Q: What does r²SCAN+rVV10//rev-vdW-DF2 give for the (010) face of orthorhombic ZrSi2 (Cmcm, orthorhombic) (outer planes as cut: Zr/Si2/Zr/Si at depths of 0.0/2.1/4.3/5.0 Å, axes: 3.7 × 14.8 × 3.7 Å) (remark: not checked against measurements)?
A: The surface formation energy (at mid-range chemical potentials) is 3.79 J/m^2.

Task: estimate the r²SCAN on r²SCAN+rVV10 geometries result for a freestanding (001)-oriented antipolar Pbca Hf0.5Zr0.5O2 thin film with a thickness of 5 cation layers (pristine surface, alternating planes of hafnium and zirconium, indexed using lattice parameters 10.0, 5.2 and 5.1 Å) (remark: not checked against measurements).
Answer: surface formation energy (mean of both faces) 1.88 J/m^2, energy measured from that of the bulk P21/c monoclinic structure 658.1 meV per cation, parent bulk phase energy with the monoclinic (P21/c) bulk set to zero 41.3 meV per cation and absolute difference in E_vac between the top and bottom surfaces 0.00 eV

Q: What does r²SCAN+rVV10 give for a free-standing wurtzite (P6_3mc) GaN(11-20) slab with 10 cation layers (H2O uptake: 3 per 29 Å² per face) (remark: this method missed its lab check)?
A: The surface formation energy (mean of both faces, relative to the crystal and free H2O at 0 K) is -1.14 J/m^2 and the E_ads per H2O on the clean slab (negative if exothermic) is -1.982 eV.

Q: What does r²SCAN+rVV10 give for a free-standing (110) film of 6 cation layers cut from tetragonal (P42/nmc) HfO2 (indexed on a 3.6 × 3.6 × 5.2 Å cell, with 2 HCl taken up on each face per 26 Å² cell) (remark: not checked against measurements; it may have no barrier to the lower form; only metastable)?
A: The surface formation energy (mean of both faces, relative to the crystal and free HCl at 0 K) is 0.04 J/m^2, the energy with respect to the bulk monoclinic (P21/c) phase and isolated HCl at 0 K is 137.2 meV per cation and the energy relative to the most stable structure found for this film is 119 meV per cation.

Q: What does r²SCAN+rVV10 give for a freestanding (010)-oriented antipolar Pbca ZrO2 thin film with a thickness of 6 cation layers (indices in the a, b, c = 10.1, 5.3, 5.1 Å setting, adsorbate-free) (remark: not checked against measurements)?
A: The surface formation energy (mean of both faces) is 1.98 J/m^2, the energy measured from that of the bulk P21/c monoclinic structure is 547.0 meV per cation, the parent bulk phase energy with the monoclinic (P21/c) bulk set to zero is 21.0 meV per cation and the absolute difference in E_vac between the top and bottom surfaces is 0.00 eV.

Q: What does rev-vdW-DF2 give for the (100) face of monoclinic AlCu (C2/m, monoclinic) (outer planes as cut: Cu/Al/Al/Cu at depths of 0.0/0.1/0.5/1.3 Å, axes: 12.1 × 4.1 × 6.9 Å) (remark: not checked against measurements)?
A: The surface formation energy is 1.49 J/m^2.

Q: What does r²SCAN+rVV10//rev-vdW-DF2 give for the (310) face of cubic CoSi (P2_13, cubic) (outer planes as cut: Si/Co/Co/Si at depths of 0.0/0.1/0.2/0.3 Å) (remark: not checked against measurements)?
A: The surface formation energy is 2.42 J/m^2.

Task: estimate the PBEsol on r²SCAN+rVV10 geometries result for a free-standing α-Al2O3(10-10) thin film (corundum, R-3c, 8 cation layers) (indices in the a, b, c = 4.8, 4.8, 13.0 Å setting, adsorbate-free) (remark: not checked against measurements).
Answer: surface formation energy (mean of both faces) 2.29 J/m^2, energy relative to the bulk α (corundum, R-3c) phase 549.0 meV per cation and absolute difference in E_vac between the top and bottom surfaces 0.00 eV

Q: What does LDA on r²SCAN+rVV10 geometries give for a free-standing brookite TiO2(111) slab with 4 cation layers (indices in the a, b, c = 9.2, 5.4, 5.1 Å setting, adsorbate-free) (remark: not checked against measurements)?
A: The surface formation energy (mean of both faces) is 1.12 J/m^2 and the absolute difference in E_vac between the top and bottom surfaces is 0.00 eV.

Q: What does RPBE//rev-vdW-DF2 give for the (110) face of cubic Al2Pt (Fm-3m, cubic) (remark: not checked against measurements)?
A: The surface formation energy is 1.22 J/m^2.

Q: What does optB88-vdW//rev-vdW-DF2 give for the (111) face of orthorhombic TiSi2 (Fddd, orthorhombic) (outer planes as cut: Si/Si/Ti/Ti at depths of 0.0/0.9/1.3/2.2 Å, axes: 4.8 × 8.3 × 8.5 Å) (remark: not checked against measurements; in this method the crystal is unstable against its neighbouring phases)?
A: The surface formation energy is 1.61 J/m^2.

Q: What does r²SCAN on r²SCAN+rVV10 geometries give for a free-standing (100) nanosheet of β-Ga2O3 (C2/m) containing 6 layers of cations (12.2 × 3.0 × 5.8 Å cell setting, 2×1 lateral supercell, uptake of 2 HF per 35 Å² of each surface) (remark: not checked against measurements)?
A: The surface formation energy (mean of both faces, relative to the crystal and free HF at 0 K) is -0.26 J/m^2, the energy relative to the bulk β (C2/m) phase and free HF at 0 K is -48.1 meV per cation and the E_ads per HF on the clean slab (negative if exothermic) is -1.032 eV.

Q: What does RPBE//rev-vdW-DF2 give for the (211) face of cubic AlNi (Pm-3m, cubic) (remark: not checked against measurements)?
A: The surface formation energy is 1.75 J/m^2.

Task: estimate the optB88-vdW//rev-vdW-DF2 result for the (310) face of tetragonal Al2Cu (I4/mcm, tetragonal) (outer planes as cut: Al/Al/Cu2/Al at depths of 0.0/0.1/0.4/0.6 Å, axes: 6.0 × 6.0 × 4.9 Å) (remark: not checked against measurements).
Answer: surface formation energy 1.27 J/m^2

Q: What does one-shot HSE06 on r²SCAN+rVV10 orbitals and geometries give for a free-standing (11-20) film of 10 cation layers cut from wurtzite (P63mc) AlN (with 1 HF taken up on each face per 27 Å² cell) (remark: not checked against measurements)?
A: The surface formation energy (mean of both faces, relative to the crystal and free HF at 0 K) is 0.66 J/m^2, the 0 K formation energy E_form relative to wurtzite bulk (P63mc) and HF(g) is 110.3 meV per cation and the E_ads per HF on the clean slab (negative if exothermic) is -2.985 eV.

Task: estimate the RPBE//rev-vdW-DF2 result for the (10-12) face of hexagonal NbSi2 (P6_422, hexagonal) (outer planes as cut: Si/NbSi/Nb/NbSi at depths of 0.0/0.4/0.8/1.3 Å) (remark: not checked against measurements).
Answer: surface formation energy (at mid-range chemical potentials) 2.31 J/m^2

Task: estimate the rev-vdW-DF2 result for the (021) face of orthorhombic ScSi (Cmcm, orthorhombic) (outer planes as cut: Si/Si/Sc/Sc at depths of 0.0/0.5/1.6/1.8 Å, axes: 4.0 × 9.9 × 3.7 Å) (remark: not checked against measurements).
Answer: surface formation energy (at mid-range chemical potentials) 2.17 J/m^2, surface formation energy (Si-poor limit) 2.53 J/m^2 and surface formation energy (Si-rich limit) 1.81 J/m^2

As measured, Mo (bcc, Im-3m) has a mean surface energy of 2.2 J/m².
Q: What does LDA on rescaled PBEsol geometries give for the (433) face of cubic Mo (Im-3m, cubic) (stepped surface with (211) terraces, unreconstructed) (remark: not checked against measurements)?
A: The surface formation energy is 3.50 J/m^2.

Q: What does one-shot HSE06 on r²SCAN+rVV10 orbitals and geometries give for a freestanding (111) film of cubic-phase CeO2 (fluorite, space group Fm-3m) with a thickness of 6 cation layers (zero adsorbate coverage) (remark: not checked against measurements)?
A: The surface formation energy (mean of both faces) is 0.80 J/m^2 and the energy relative to the bulk cubic (fluorite, Fm-3m) phase is 213.2 meV per cation.